Calculations on PtNiZn3 (#15) with r2SCAN+rVV10 yield a density of states within about 0.2 eV of the Fermi energy of 0.284 states/eV per atom.

With DFT-HSE06, we obtain for a (001)-oriented surface of Al5Se8 (#216) (10.4 Å thick layer) a density of states within about 0.2 eV of the Fermi energy of 0.183 states/eV per atom.

Calculations on ordered ScTa0.5Nb0.5Ge (#115) with DFT (LDA) yield a density of states within about 0.2 eV of the Fermi energy of 0.998 states/eV per atom.

With DFT-HSE06, we obtain for Pt2PdGe4 (#166) a density of states within about 0.2 eV of the Fermi energy of 0.283 states/eV per atom.